With scalar-relativistic MP2, we obtain for a two-atom system of uncharged Mg and Sn in free space (zero of energy at infinitely separated atoms, lowest electronic state obtained) (remark: not checked against measurements) an interatomic potential at 1.2 Å of 45.00 eV, an interatomic potential at 1.3 Å of 30.85 eV, an interatomic potential at 1.4 Å of 21.56 eV, an interatomic potential at 1.5 Å of 15.23 eV, an interatomic potential at 1.6 Å of 10.78 eV and an interatomic potential at 1.8 Å of 5.163 eV. With r2SCAN+rVV10, we obtain for a Si atom (bonded to 2 N and 2 C) of intact adsorbed SiMe2(NMe2)2 on pristine Ir(111) (coverage 0.98 × 10¹⁴ cm⁻²) a d_Si-N of 1.81 Å, a shortest Si–C bond of 1.85 Å, a max. Si-C bond distance of 1.88 Å and a height along the surface normal, measured from the adsorbate-free slab's topmost heavy atom of 3.2 Å. With r2SCAN on r2SCAN+rVV10 geometries, we obtain for the reaction Si-N + H2O → Si-OH + H-N of one molecule with one Si-N bond in non-crystalline Hf₂Si₂O₅N₂ (site-averaged over 3 representative bonds) (remark: barely checked against measurements; a learned potential made the glass; probably about 0.2 eV too low, to judge by coupled cluster on molecules; the search is unsure in glasses with a metal; many such bonds gave no path; at some sites the attacked bond doesn't fully break; at some sites a higher saddle may lie on the way) a barrier height ΔE‡ relative to the infinitely separated molecule and glass of 1.84 eV. Calculations on LaPd2Si2 [I4/mmm] (r2SCAN structure) with DFT-PBEsol yield a Sharvin conductance per unit area through the (001) plane of 0.734 ×10¹⁵ S/m², a Sharvin conductance per unit area through the (100) plane of 0.530 ×10¹⁵ S/m², a Sharvin conductance per unit area through the (110) plane of 0.521 ×10¹⁵ S/m², a Sharvin conductance per unit area through the (101) plane of 0.590 ×10¹⁵ S/m² and a Sharvin conductance per unit area through the (111) plane of 0.554 ×10¹⁵ S/m².